Computed values

lithium orthosilicate (Li₄SiO₄) (Cm) by DD-RSH-CAM → calculated band gap 9.73 eV
Al₂Cl₄HgTe₂ (P2₁) by r²SCAN+D4 → magnetic moment 0.00 μB/atom
tantalum niobium silicide TaNb₄Si₃ (I4/mcm) by r2SCAN meta-GGA → magnetic moment 0.00 μB/atom
SrLaAlO4 (I4mm) by r2SCAN meta-GGA → volume 12.7 Å³/atom